According to SevenNet-l3i5 (machine-learned potential), Nb2CB (R-3m) has an average volume per atom of 11.9 Å^3/atom.